Relaxed structures from a DFT study of N on O's site in amorphous Ga-Zn oxide (Ga:Zn = 2:1)

They can include metastable forms and reference structures, such as a clean host or a free molecule. Learned potentials proposed many of the starting structures, and made any amorphous part.

A periodic cell (Ga48NO95Zn24, charge +1), relaxed in r2SCAN:
168
Lattice="12.9038 0 0 0 12.9038 0 0 0 12.9038" pbc="T T T"
O 6.756 6.32 0.015
Zn 9.793 9.265 0.008
O 9.019 0.208 0.194
Ga 5.546 2.697 0.168
O 10.862 2.742 0.168
Zn 2.473 4.735 0.178
Ga 12.309 7.482 0.169
Ga 12.168 10.835 0.226
O 5.797 0.734 0.406
Ga 9.063 3.295 0.365
O 9.392 5.109 0.385
O 0.68 3.928 0.471
Ga 4.834 9.353 0.485
O 4.33 11.094 0.59
O 3.707 3.103 0.755
O 1.816 0.752 1.059
O 11.763 9.116 1.135
O 11.529 12.418 1.076
O 6.499 8.995 1.273
O 9.203 10.434 1.366
O 11.926 6.273 1.496
Ga 7.033 7.189 1.648
Ga 9.725 12.167 1.612
Ga 5.238 12.295 1.624
O 8.858 7.39 1.675
Ga 2.027 7.725 1.654
O 3.758 8.398 1.671
O 2.096 5.905 1.855
Ga 10.131 6.105 1.93
Zn 12.89 0.69 1.969
O 5.935 3.174 1.962
O 8.923 2.564 2.073
Zn 0.353 4.925 2.096
Ga 7.649 10.059 2.201
O 6.851 11.751 2.396
Ga 4.146 3.391 2.528
Zn 10.654 2.996 2.697
Ga 2.551 0.596 2.766
O 12.309 2.266 2.989
Ga 7.424 2.981 3.039
O 1.017 8.585 2.958
Ga 12.13 9.033 3.001
O 4.075 12.506 3.046
O 6 6.951 3.118
O 10.282 4.84 3.236
Ga 4.601 8.105 3.332
O 9.42 12.418 3.381
O 0.993 12.813 3.445
O 3.09 2.226 3.514
O 4.138 4.749 3.671
O 10.96 7.781 3.718
O 7.567 4.558 3.911
O 8.073 9.42 3.886
Ga 7.663 12.664 3.856
O 7.067 1.456 4.023
O 0.608 4.68 4.015
Zn 2.432 5.595 4.048
O 5.095 9.761 4.005
O 11.925 10.631 3.952
O 3.2 7.449 4.303
Zn 5.829 5.339 4.366
Ga 0.159 2.94 4.544
Zn 3.772 11.191 4.549
Zn 12.187 6.284 4.735
Ga 9.443 8.293 4.658
Ga 9.215 5.097 4.788
Ga 1.796 8.68 4.848
O 1.897 10.571 4.784
Zn 10.262 11.191 4.783
Ga 0.41 11.675 4.754
Ga 6.625 9.933 5.011
O 8.507 6.804 5.059
O 7.135 11.669 5.323
Ga 3.048 2.415 5.422
O 0.754 7.245 5.366
O 1.327 1.833 5.5
Zn 6.163 1.817 5.662
O 10.862 5.501 5.798
O 4.307 1.255 5.98
O 12.004 2.759 6.041
O 9.883 9.496 5.997
O 9.117 3.638 6.079
O 5.267 6.186 6.126
O 6.191 3.62 6.212
O 3.002 4.097 6.154
O 9.598 12.337 6.151
O 12.525 12.548 6.226
Zn 7.063 6.905 6.317
O 6.605 8.796 6.424
Zn 3.71 7.192 6.471
O 2.766 8.841 6.535
O 4.39 11.342 6.455
Ga 10.845 3.949 6.777
Ga 0.225 1.344 6.985
Zn 4.797 4.519 7.12
Ga 7.957 12.275 7.054
O 6.671 0.693 7.199
Ga 7.685 3.878 7.199
Ga 4.906 0.038 7.258
O 12.649 9.035 7.302
Zn 0.749 7.367 7.351
Ga 10.858 12.59 7.447
Ga 10.894 9.385 7.518
Ga 3.328 10.239 7.513
O 7.639 5.671 7.712
O 2.421 6.46 7.707
Ga 2.287 4.683 7.799
O 11.535 1.256 8.111
Ga 6.363 9.358 8.121
O 7.073 11.043 8.227
O 1.39 1.203 8.437
O 0.751 3.987 8.423
O 11.268 11.057 8.435
O 2.065 11.111 8.473
O 9.044 0.008 8.561
O 10.763 4.139 8.598
Zn 0.386 10.318 8.58
O 4.609 9.375 8.699
O 7.778 3.063 8.816
O 3.814 4.084 8.757
O 12.53 6.562 8.794
O 4.396 0.053 8.973
O 10.339 8.494 9.097
O 7.344 8.181 9.206
Ga 8.282 1.422 9.402
Ga 12.304 4.839 9.356
Ga 7.196 6.268 9.359
Zn 2.464 12.772 9.352
Zn 1.408 2.596 9.708
Zn 9.239 4.026 9.816
Ga 11.325 1.676 9.863
Ga 11.885 7.791 9.967
Ga 7.225 11.525 10.044
O 5.618 5.889 10.111
Ga 8.831 8.857 10.114
O 0.274 9.109 10.202
Zn 10.609 11.404 10.308
O 8.782 10.655 10.433
O 9.633 2.188 10.496
O 8.525 5.644 10.491
Ga 4.555 9.722 10.521
O 7.158 0.44 10.611
Zn 4.76 0.996 10.553
O 12.435 3.001 10.576
Ga 4.033 4.124 10.586
O 11.513 0.142 10.871
O 5.876 10.836 10.992
O 2.383 3.319 11.148
O 5.149 2.747 11.247
O 11.858 5.394 11.239
O 2.941 10.171 11.183
O 2.96 0.405 11.278
N 11.395 6.806 11.542
Ga 1.379 9.378 11.621
Ga 5.273 6.559 11.765
O 8.791 8.121 11.795
O 4.858 8.358 11.83
O 11.06 10.272 11.825
O 3.861 5.423 11.955
Ga 12.19 3.794 12.249
Ga 8.562 6.341 12.183
Ga 7.455 0.818 12.428
Zn 10.751 0.875 12.423
Zn 2.439 1.908 12.52
O 7.512 2.683 12.526
Zn 2.724 11.812 12.463
O 1.012 10.828 12.762
O 1.222 7.931 12.853

A periodic cell (Ga48NO95Zn24, charge +1), relaxed in HSE06:
168
Lattice="12.9038 0 0 0 12.9038 0 0 0 12.9038" pbc="T T T"
O 6.748 6.327 0.012
O 10.854 2.752 0.149
O 9.019 0.218 0.21
Ga 5.547 2.684 0.178
Zn 2.473 4.728 0.176
Ga 12.303 7.489 0.172
Ga 12.179 10.838 0.229
O 5.805 0.725 0.411
Ga 9.062 3.295 0.373
O 9.378 5.109 0.375
O 0.663 3.952 0.458
Ga 4.84 9.348 0.483
O 4.35 11.089 0.577
O 3.713 3.1 0.762
O 1.793 0.781 1.087
O 11.772 9.128 1.135
O 11.53 12.412 1.08
O 6.496 8.997 1.281
O 9.185 10.441 1.349
O 11.902 6.286 1.496
Ga 7.024 7.191 1.644
Ga 9.729 12.161 1.61
Ga 5.239 12.287 1.625
O 8.841 7.375 1.684
Ga 2.023 7.746 1.652
O 3.751 8.417 1.671
O 2.086 5.927 1.845
Ga 10.111 6.095 1.913
Zn 12.882 0.699 1.994
O 5.931 3.15 1.972
O 8.917 2.578 2.08
Zn 0.34 4.945 2.08
Ga 7.649 10.059 2.205
O 6.843 11.744 2.406
Ga 4.148 3.367 2.534
Zn 10.632 2.998 2.743
Ga 2.546 0.591 2.771
O 12.286 2.267 3.019
Ga 7.419 2.976 3.049
O 1.014 8.592 2.958
Ga 12.131 9.045 3.001
O 4.062 12.49 3.029
O 5.977 6.952 3.097
O 10.257 4.849 3.232
Ga 4.595 8.116 3.326
O 9.413 12.404 3.374
O 3.107 2.206 3.526
O 0.994 12.815 3.46
O 4.125 4.735 3.658
O 10.964 7.805 3.727
O 7.552 4.548 3.926
O 8.075 9.418 3.884
Ga 7.663 12.657 3.859
O 7.082 1.449 4.03
O 0.606 4.687 3.998
Zn 2.43 5.613 3.977
O 5.101 9.755 4.016
O 11.928 10.638 3.954
Zn 5.81 5.349 4.347
O 3.195 7.456 4.291
Ga 0.159 2.958 4.55
Zn 3.772 11.184 4.554
Zn 12.181 6.306 4.728
Ga 9.445 8.294 4.662
Ga 9.204 5.107 4.787
O 1.892 10.57 4.788
Zn 10.261 11.192 4.786
Ga 0.41 11.675 4.758
Ga 1.797 8.684 4.852
Ga 6.633 9.927 5.012
O 8.505 6.81 5.061
O 7.151 11.656 5.323
Ga 3.049 2.401 5.432
O 0.739 7.271 5.367
O 1.321 1.85 5.503
Zn 6.165 1.803 5.667
O 10.859 5.506 5.782
O 4.307 1.239 5.973
O 9.894 9.491 5.999
O 12.016 2.785 6.055
O 9.121 3.653 6.079
O 5.273 6.179 6.115
O 6.197 3.594 6.238
O 3.02 4.064 6.189
O 9.601 12.337 6.158
O 12.527 12.555 6.226
Zn 7.063 6.905 6.326
O 6.612 8.799 6.428
Zn 3.708 7.181 6.457
O 2.788 8.844 6.521
O 4.389 11.341 6.463
Ga 10.844 3.968 6.772
Ga 0.218 1.35 6.981
Zn 4.803 4.508 7.119
Ga 7.963 12.27 7.059
O 6.67 0.671 7.194
Ga 7.691 3.875 7.2
Ga 4.906 0.035 7.255
Zn 0.748 7.364 7.347
O 12.652 9.039 7.314
Ga 10.862 12.592 7.445
Ga 10.901 9.39 7.519
Ga 3.338 10.23 7.515
O 7.633 5.663 7.717
O 2.422 6.456 7.693
Ga 2.304 4.685 7.813
O 11.528 1.258 8.108
Ga 6.375 9.36 8.122
O 7.095 11.034 8.236
O 1.368 1.21 8.441
O 0.767 4.012 8.449
O 11.27 11.062 8.429
O 2.08 11.097 8.48
O 9.043 0.005 8.563
O 10.766 4.16 8.589
Zn 0.395 10.314 8.587
O 4.623 9.371 8.696
O 7.793 3.047 8.805
O 3.82 4.102 8.779
O 12.524 6.566 8.785
O 4.385 0.088 8.961
O 10.349 8.501 9.097
O 7.362 8.181 9.194
Zn 2.462 12.782 9.325
Ga 8.29 1.415 9.408
Ga 12.303 4.85 9.354
Ga 7.203 6.273 9.358
Zn 1.387 2.608 9.713
Zn 9.239 4.025 9.8
Ga 11.322 1.677 9.858
Ga 11.892 7.791 9.96
Ga 7.24 11.516 10.049
O 5.628 5.92 10.105
Ga 8.84 8.849 10.108
O 0.276 9.105 10.206
Zn 10.617 11.406 10.303
O 8.788 10.642 10.448
O 9.635 2.19 10.488
O 8.518 5.638 10.493
Ga 4.564 9.7 10.518
O 7.181 0.427 10.621
Zn 4.745 0.991 10.562
O 12.419 3.009 10.57
Ga 4.02 4.102 10.601
O 11.506 0.153 10.87
O 5.878 10.824 10.968
O 2.384 3.295 11.159
O 11.871 5.411 11.235
O 2.951 10.13 11.184
O 2.957 0.391 11.281
O 5.149 2.739 11.261
N 11.44 6.8 11.53
Ga 1.377 9.368 11.62
Ga 5.268 6.553 11.757
O 8.807 8.107 11.785
O 4.869 8.352 11.835
O 11.075 10.285 11.826
O 3.862 5.415 11.947
Ga 12.18 3.803 12.238
Ga 8.541 6.337 12.179
Ga 7.458 0.818 12.433
Zn 10.745 0.878 12.425
Zn 2.748 11.773 12.428
Zn 2.44 1.887 12.532
O 7.512 2.677 12.542
O 1.016 10.826 12.744
O 1.212 7.941 12.86
Zn 9.779 9.301 12.877

A periodic cell (Ga48NO95Zn24, net moment 1 μB), relaxed in r2SCAN:
168
Lattice="12.9038 0 0 0 12.9038 0 0 0 12.9038" pbc="T T T"
Zn 2.374 4.761 0.093
O 8.943 0.185 0.208
O 10.785 2.727 0.207
Ga 5.535 2.771 0.186
Ga 12.127 10.913 0.187
Ga 9.015 3.422 0.348
O 9.447 5.228 0.313
Ga 12.237 7.804 0.314
O 5.758 0.766 0.401
O 0.569 4.043 0.411
O 6.283 6.029 0.423
Ga 4.846 9.348 0.479
O 4.332 11.097 0.58
O 3.686 3.205 0.743
O 1.819 0.8 1.05
O 11.474 12.448 1.064
O 6.494 8.943 1.246
O 9.133 10.417 1.245
O 11.831 9.363 1.285
O 11.845 6.455 1.493
Ga 2.007 7.803 1.638
Ga 9.685 12.134 1.591
Ga 5.237 12.305 1.613
Ga 6.983 7.083 1.681
O 3.74 8.443 1.683
O 2.018 5.986 1.839
Zn 12.88 0.675 1.935
Ga 10.055 6.156 1.913
O 8.868 2.661 2.044
O 5.883 3.117 2.012
Zn 0.249 5.049 2.02
O 8.75 7.392 2.044
Ga 7.635 9.998 2.173
O 6.836 11.718 2.383
Ga 4.103 3.453 2.522
Zn 10.663 3.02 2.57
Ga 2.554 0.627 2.75
O 12.268 2.219 2.967
O 1.043 8.644 3.001
O 4.074 12.53 3.034
Ga 7.391 2.987 3.06
Ga 12.16 9.12 3.098
O 10.255 4.849 3.18
O 6.033 7.076 3.277
Ga 4.588 8.154 3.342
O 9.396 12.345 3.362
O 1.007 12.78 3.396
O 3.092 2.248 3.51
O 4.071 4.806 3.672
O 11.009 7.845 3.794
Ga 7.645 12.623 3.845
O 7.505 4.571 3.928
O 0.56 4.675 3.934
O 8.07 9.475 3.885
O 7.107 1.431 4.032
Zn 2.351 5.676 3.953
O 5.074 9.819 4
O 11.936 10.682 4.057
Zn 5.774 5.409 4.342
O 3.205 7.488 4.33
Ga 0.161 2.926 4.479
Ga 9.38 8.26 4.571
Zn 3.781 11.242 4.556
Ga 9.185 5.09 4.746
Zn 12.169 6.311 4.705
Zn 10.209 11.156 4.784
Ga 0.442 11.712 4.767
Ga 1.801 8.696 4.867
O 1.923 10.599 4.851
Ga 6.605 9.92 5.007
O 8.517 6.786 5.149
O 0.782 7.208 5.34
O 7.13 11.652 5.337
O 1.325 1.793 5.432
Ga 3.05 2.378 5.425
Zn 6.176 1.757 5.66
O 10.866 5.456 5.731
O 4.306 1.181 5.938
O 12.033 2.712 6.007
O 9.087 3.622 6.033
O 9.807 9.481 5.953
O 5.234 6.152 6.146
O 9.593 12.359 6.136
O 2.981 4.013 6.228
O 6.182 3.53 6.267
O 12.563 12.542 6.252
Zn 7.036 6.859 6.366
O 6.559 8.764 6.403
Zn 3.662 7.143 6.454
O 4.42 11.308 6.477
O 2.706 8.804 6.595
Ga 10.835 3.892 6.675
Ga 0.255 1.345 6.963
Zn 4.793 4.483 7.116
Ga 7.964 12.224 7.064
O 6.681 0.64 7.219
Ga 7.69 3.823 7.218
O 12.621 9.012 7.236
Ga 4.907 0.021 7.267
Zn 0.758 7.366 7.335
Ga 10.859 9.35 7.425
Ga 10.881 12.564 7.406
Ga 3.321 10.225 7.51
O 2.38 6.407 7.696
O 7.512 5.588 7.767
Ga 2.275 4.631 7.863
O 11.588 1.182 8.135
Ga 6.327 9.312 8.102
O 7.15 10.947 8.264
O 1.48 1.261 8.359
Zn 0.38 10.368 8.433
O 11.257 11.007 8.369
O 2.06 11.155 8.417
O 10.815 4.068 8.468
O 0.733 4.025 8.594
O 9.067 12.798 8.588
O 4.588 9.364 8.705
O 7.891 2.977 8.813
O 3.837 4.107 8.779
O 12.51 6.655 8.847
O 4.415 0.074 8.987
O 10.3 8.509 9.034
O 7.264 8.068 9.157
Ga 12.206 4.932 9.3
Zn 2.473 12.794 9.328
Ga 8.358 1.341 9.421
Ga 7.208 6.135 9.473
Zn 1.411 2.555 9.759
Zn 9.412 3.895 9.789
Ga 11.434 1.427 9.918
Ga 11.905 7.969 9.939
Ga 8.743 8.73 10.024
O 0.338 9.212 10.099
Ga 7.239 11.486 10.073
Zn 10.585 11.242 10.235
O 8.756 5.596 10.325
O 5.702 5.729 10.338
Zn 4.708 1.099 10.53
O 9.742 2.064 10.498
Ga 4.563 9.676 10.535
O 7.207 0.401 10.623
Ga 4.054 4.216 10.602
O 8.742 10.511 10.57
O 12.661 2.393 10.858
O 11.393 12.812 10.947
O 11.421 4.887 11.019
O 5.888 10.79 11.001
O 2.946 0.433 11.248
O 2.421 3.333 11.154
O 2.961 10.197 11.172
O 5.146 2.8 11.265
N 11.33 7.349 11.639
Ga 1.359 9.482 11.579
Ga 9.74 6.281 11.696
O 8.75 7.945 11.696
O 3.644 5.573 11.844
O 4.865 8.335 11.837
O 11.104 10.148 11.793
Ga 5.227 6.502 11.949
Ga 12.162 3.62 12.146
Ga 7.411 0.854 12.437
Zn 10.629 0.899 12.386
Zn 2.754 11.839 12.437
Zn 2.422 1.939 12.506
O 7.497 2.719 12.514
Zn 9.429 9.526 12.528
O 0.965 10.963 12.648
O 1.158 8.082 12.865

A periodic cell (Ga48NO95Zn24, net moment 1 μB), relaxed in HSE06:
168
Lattice="12.9038 0 0 0 12.9038 0 0 0 12.9038" pbc="T T T"
Zn 2.374 4.743 0.074
O 8.941 0.19 0.224
O 10.778 2.728 0.2
Ga 5.538 2.758 0.186
Ga 12.136 10.921 0.189
O 9.447 5.22 0.302
Ga 12.224 7.82 0.324
O 5.765 0.755 0.403
Ga 9.013 3.417 0.35
O 0.555 4.06 0.393
O 6.275 6.036 0.424
Ga 4.849 9.341 0.48
O 4.35 11.091 0.566
O 3.694 3.193 0.743
O 1.791 0.83 1.078
O 11.474 12.445 1.07
O 9.117 10.422 1.239
O 6.49 8.948 1.255
O 11.836 9.377 1.292
O 11.823 6.467 1.488
Ga 2.002 7.816 1.637
Ga 9.687 12.127 1.591
Ga 5.236 12.296 1.611
Ga 6.974 7.089 1.676
O 3.732 8.459 1.685
O 2.015 6 1.822
Ga 10.037 6.15 1.899
Zn 12.868 0.686 1.961
O 8.86 2.668 2.045
O 5.884 3.098 2.01
Zn 0.246 5.069 1.997
O 8.738 7.381 2.03
Ga 7.634 9.996 2.18
O 6.825 11.709 2.394
Ga 4.109 3.424 2.519
Zn 10.642 3.022 2.594
Ga 2.546 0.622 2.754
O 12.249 2.228 2.991
O 1.035 8.642 2.999
O 4.056 12.512 3.014
Ga 7.386 2.98 3.063
Ga 12.159 9.13 3.103
O 10.232 4.855 3.173
O 6.013 7.075 3.259
Ga 4.577 8.157 3.341
O 9.386 12.334 3.356
O 1.004 12.788 3.414
O 3.107 2.229 3.517
O 4.069 4.784 3.656
O 11.004 7.864 3.794
Ga 7.641 12.616 3.846
O 7.495 4.555 3.94
O 0.56 4.686 3.917
Zn 2.362 5.672 3.893
O 8.07 9.464 3.886
O 7.111 1.424 4.032
O 5.074 9.805 4.019
O 11.938 10.686 4.063
Zn 5.763 5.414 4.324
O 3.19 7.481 4.315
Ga 0.157 2.947 4.484
Ga 9.384 8.261 4.585
Zn 3.776 11.231 4.557
Ga 9.176 5.094 4.743
Zn 12.164 6.327 4.694
O 1.913 10.594 4.846
Zn 10.209 11.162 4.786
Ga 0.439 11.712 4.774
Ga 1.798 8.697 4.87
Ga 6.611 9.911 5.009
O 8.514 6.788 5.147
O 7.145 11.638 5.335
O 1.32 1.819 5.434
Ga 3.049 2.375 5.429
O 0.75 7.249 5.352
Zn 6.179 1.75 5.662
O 10.864 5.457 5.71
O 4.306 1.182 5.936
O 12.039 2.733 6.015
O 9.089 3.638 6.037
O 9.821 9.478 5.958
O 5.239 6.149 6.132
O 9.596 12.357 6.143
O 2.991 3.997 6.248
O 6.19 3.509 6.294
O 12.565 12.551 6.253
Zn 7.037 6.859 6.376
Zn 3.661 7.137 6.442
O 6.571 8.768 6.412
O 4.412 11.317 6.482
O 2.735 8.813 6.574
Ga 10.834 3.908 6.668
Ga 0.248 1.353 6.958
Zn 4.798 4.479 7.109
Ga 7.968 12.22 7.066
O 6.678 0.62 7.208
Ga 7.695 3.822 7.224
Ga 4.904 0.026 7.262
Zn 0.75 7.366 7.337
O 12.621 9.019 7.266
Ga 10.866 9.363 7.432
Ga 10.879 12.571 7.411
Ga 3.333 10.219 7.511
O 2.379 6.41 7.682
O 7.502 5.582 7.776
Ga 2.287 4.64 7.87
O 11.584 1.185 8.136
Ga 6.341 9.313 8.108
O 7.167 10.942 8.269
O 1.458 1.271 8.362
O 11.258 11.017 8.37
O 2.076 11.141 8.428
O 10.826 4.09 8.456
Zn 0.387 10.37 8.453
O 0.749 4.053 8.618
O 9.068 12.801 8.583
O 4.602 9.36 8.703
O 7.914 2.963 8.805
O 3.843 4.13 8.788
O 12.509 6.66 8.855
O 4.402 0.115 8.971
O 10.307 8.519 9.036
O 7.277 8.067 9.157
Ga 12.208 4.941 9.303
Zn 2.471 12.806 9.299
Ga 8.373 1.336 9.431
Ga 7.217 6.135 9.479
Zn 1.396 2.572 9.765
Zn 9.425 3.894 9.771
Ga 11.439 1.422 9.918
Ga 11.907 7.975 9.933
Ga 8.752 8.723 10.025
O 0.333 9.212 10.112
Ga 7.25 11.48 10.075
Zn 10.594 11.237 10.241
O 8.762 5.593 10.32
O 5.716 5.736 10.344
Zn 4.681 1.111 10.532
O 9.753 2.064 10.494
Ga 4.571 9.654 10.533
O 7.237 0.386 10.632
Ga 4.058 4.211 10.605
O 8.746 10.5 10.572
O 12.654 2.392 10.861
O 11.39 12.817 10.948
O 11.418 4.887 11.013
O 5.888 10.781 10.974
O 2.438 3.316 11.159
O 2.968 10.153 11.178
O 2.939 0.422 11.25
O 5.154 2.801 11.268
N 11.336 7.349 11.638
Ga 1.355 9.472 11.585
Ga 9.751 6.268 11.687
O 8.778 7.94 11.689
O 3.647 5.57 11.834
O 4.881 8.33 11.842
O 11.111 10.154 11.806
Ga 5.227 6.496 11.947
Ga 12.148 3.62 12.14
Ga 7.415 0.849 12.441
Zn 10.621 0.896 12.387
Zn 2.775 11.803 12.401
Zn 2.417 1.919 12.513
O 7.498 2.709 12.523
Zn 9.425 9.542 12.518
O 0.97 10.959 12.641
O 1.143 8.087 12.873

A periodic cell (Ga48O96Zn24), relaxed in r2SCAN:
168
Lattice="12.9038 0 0 0 12.9038 0 0 0 12.9038" pbc="T T T"
Zn 2.343 4.744 0.06
O 10.77 2.7 0.226
Ga 5.53 2.802 0.209
Ga 12.176 10.935 0.197
O 8.936 0.166 0.257
O 9.486 5.227 0.31
Ga 12.254 7.831 0.314
Ga 9.013 3.431 0.367
O 0.515 4.092 0.384
O 6.259 6.002 0.448
O 5.746 0.785 0.5
Ga 4.863 9.318 0.495
O 4.392 11.078 0.574
O 3.67 3.225 0.753
O 1.829 0.812 1.052
O 11.489 12.45 1.079
O 6.503 8.913 1.278
O 11.849 9.38 1.296
O 9.161 10.388 1.263
O 11.821 6.482 1.467
Ga 9.71 12.103 1.622
Ga 6.972 7.051 1.702
Ga 2.01 7.791 1.663
O 3.743 8.433 1.697
Ga 5.25 12.28 1.651
Zn 12.894 0.697 1.922
O 2.007 5.976 1.852
Ga 10.045 6.159 1.914
O 5.867 3.157 2.033
Zn 0.228 5.07 2.012
O 8.865 2.672 2.064
O 8.73 7.373 2.091
Ga 7.663 9.959 2.187
O 6.856 11.683 2.396
Ga 4.079 3.465 2.529
Zn 10.664 3.019 2.574
Ga 2.563 0.614 2.747
O 12.268 2.216 2.972
O 1.032 8.625 3.021
O 4.064 12.495 3.048
Ga 7.377 2.983 3.066
Ga 12.152 9.113 3.112
O 10.264 4.853 3.184
O 6.022 7.049 3.3
Ga 4.592 8.145 3.362
O 9.412 12.323 3.401
O 1.007 12.771 3.382
O 3.088 2.236 3.507
O 4.041 4.792 3.708
O 11.013 7.828 3.807
Ga 7.647 12.603 3.847
O 7.497 4.56 3.944
O 0.539 4.676 3.929
O 8.096 9.464 3.912
O 7.096 1.409 4.01
Zn 2.331 5.68 3.966
O 5.091 9.809 4.009
O 11.912 10.666 4.092
O 3.201 7.484 4.343
Zn 5.754 5.383 4.361
Ga 0.163 2.924 4.479
Ga 9.385 8.231 4.591
Zn 3.785 11.217 4.572
Ga 9.182 5.071 4.747
Zn 12.162 6.289 4.713
Ga 0.456 11.682 4.73
O 1.925 10.572 4.845
Zn 10.151 11.115 4.828
Ga 1.796 8.675 4.891
Ga 6.616 9.899 5.031
O 8.522 6.761 5.169
O 7.177 11.624 5.344
O 1.327 1.798 5.437
Ga 3.057 2.371 5.419
O 0.777 7.184 5.362
Zn 6.168 1.734 5.639
O 10.861 5.428 5.742
O 4.299 1.148 5.904
O 12.034 2.694 6.011
O 9.074 3.591 6.03
O 9.821 9.44 5.991
O 5.213 6.12 6.167
O 12.643 12.536 6.239
O 6.164 3.503 6.263
O 2.973 3.987 6.252
O 9.617 12.316 6.272
Zn 7.022 6.815 6.36
O 6.522 8.704 6.391
Zn 3.657 7.132 6.483
O 4.421 11.283 6.483
O 2.698 8.793 6.617
Ga 10.817 3.86 6.673
Ga 0.268 1.386 6.978
Zn 4.785 4.453 7.139
Ga 7.95 12.182 7.108
Ga 4.904 0.007 7.249
O 6.68 0.617 7.185
Ga 7.674 3.796 7.213
O 12.624 8.968 7.29
Ga 11.082 12.456 7.322
Zn 0.745 7.318 7.362
Ga 10.859 9.3 7.476
Ga 3.343 10.2 7.54
O 2.371 6.385 7.717
O 7.502 5.558 7.766
Ga 2.268 4.608 7.886
O 11.537 1.125 8.12
Ga 6.329 9.232 8.109
O 7.163 10.836 8.197
O 1.444 1.246 8.395
O 11.278 10.969 8.4
O 10.806 3.995 8.467
Zn 0.435 10.302 8.474
O 2.088 11.142 8.457
O 0.714 4.002 8.595
O 4.591 9.303 8.715
O 7.852 2.983 8.828
O 3.828 4.089 8.799
O 12.499 6.613 8.904
O 8.74 12.664 8.865
O 4.415 0.123 8.956
O 10.326 8.47 9.095
O 7.28 8.022 9.188
Ga 12.17 4.884 9.312
Zn 2.513 12.81 9.339
Ga 8.221 1.37 9.531
Ga 7.221 6.097 9.482
Zn 1.394 2.548 9.79
Zn 9.402 3.879 9.801
Ga 11.376 1.419 9.9
Ga 11.939 7.957 9.983
Ga 7.378 11.54 9.969
Ga 8.749 8.673 10.081
O 0.385 9.172 10.14
O 8.788 5.604 10.308
Zn 10.584 11.23 10.263
O 5.721 5.685 10.357
O 9.688 2.039 10.516
Ga 4.644 9.695 10.538
Zn 4.877 0.98 10.585
Ga 4.057 4.187 10.619
O 8.768 10.45 10.612
O 7.039 0.47 10.739
O 12.601 2.421 10.814
O 5.962 10.851 10.867
O 11.381 12.82 10.948
O 11.282 4.815 11.002
O 2.399 3.332 11.179
O 3.028 10.165 11.203
O 3.039 0.413 11.265
O 5.125 2.779 11.302
Ga 1.416 9.475 11.607
Ga 9.88 6.214 11.657
O 11.452 7.335 11.658
O 8.874 7.871 11.736
O 3.639 5.573 11.838
O 4.951 8.339 11.836
O 11.16 10.171 11.813
Ga 5.234 6.485 11.949
Ga 12.113 3.604 12.145
Zn 10.602 0.878 12.392
Zn 2.818 11.818 12.433
Ga 7.391 0.852 12.536
Zn 2.5 1.909 12.499
Zn 9.509 9.492 12.543
O 7.49 2.724 12.56
O 1.018 10.966 12.662
O 1.173 8.082 12.883
